crystal, system, method, remark, result
"cerium-doped ZrO2 in the polar Pca2_1 phase, Ce on 6.25% of cation sites", "biaxially strained (+3%) (111) film, single Zr30Ce2O64 SQS, coherent polarization reversal by exchange of the polar and nonpolar spacer layers", HSE06 on r2SCAN+rVV10 geometries, not checked against measurements, barrier height for polarization switching 6.1 meV per formula unit
polar Pca21 ZrO2 containing 6.25 Y atoms per 100 cation sites and 1.56 compensating vacancies per 100 O sites (dopants successively filling adjacent cation sheets normal to [001]), "polar–spacer layer exchange pathway, uniform ferroelectric switching in a Zr30Y2O63 supercell at zero stress", DFT-r2SCAN, not checked against measurements, "barrier height for polarization switching 28.9 meV per formula unit; energy difference between the reversed and initial states at fixed dopant positions 13.4 meV per formula unit; spontaneous polarisation along c, taken as half the switched charge 43.8 μC/cm2"
wurtzite AlN with B on 16.7% of the cation sites, "(0001) film at 0% biaxial strain, one quasi-random Al40B8N48 cell, lowest unconstrained path found for polarization reversal in 48 formula units", DFT (LDA), not checked against measurements, barrier height for polarization switching 83.3 meV per formula unit
wurtzite Al0.83Sc0.17N doped with 16.7% In on the cation sites, "σ = 0, Al32Sc8In8N48 SQS (one configuration), homogeneous P reversal, wurtzite → h-BN-like → inverted wurtzite", DFT-r2SCAN, not checked against measurements, "barrier height for polarization switching 227.4 meV per formula unit; energy difference between the reversed and initial states at fixed dopant positions 0.0 meV per formula unit; spontaneous polarisation along c, taken as half the switched charge 120.6 μC/cm2"
"Pca2_1 HfO2:(La,Y) with 6.25% La and 6.25% Y on the cation sublattice and 3.12% charge-compensating V_O on the O sublattice", "zero stress, one Hf28La2Y2O62 SQS supercell, best unconstrained minimum-energy path found for switching 32 f.u.", DFT-r2SCAN, not checked against measurements, barrier height for polarization switching 10.3 meV per formula unit
wurtzite Al0.75Sc0.25N doped with 4.17% Lu on the cation sites, "σ = 0, Al34Sc12Lu2N48 SQS (one configuration), homogeneous P reversal, wurtzite → h-BN-like → inverted wurtzite", DFT (LDA), not checked against measurements, "barrier height for polarization switching 80.6 meV per formula unit; energy difference between the reversed and initial states at fixed dopant positions 6.3 meV per formula unit; spontaneous polarisation along c, taken as half the switched charge 113.5 μC/cm2"
wurtzite Al0.67Sc0.33N with La on 8.33% of the cation sites, "(0001) film at 0% biaxial strain, one quasi-random Al28Sc16La4N48 cell, uniform polarization reversal through the layered hexagonal structure", r2SCAN+rVV10, not checked against measurements, "barrier height for polarization switching 307.3 meV per formula unit; energy difference between the reversed and initial states at fixed dopant positions 11.4 meV per formula unit; spontaneous polarisation along c, taken as half the switched charge 104.4 μC/cm2"
"Ta- and N-doped o-ZrO2 (Pca2₁), Ta on 3.12% of cation sites and N on 1.56% of anion sites", "zero stress, one Zr31TaO63N SQS supercell, best unconstrained minimum-energy path found for switching 32 f.u.", DFT (LDA), not checked against measurements; its saddle is one of uniform reversal, barrier height for polarization switching 36.9 meV per formula unit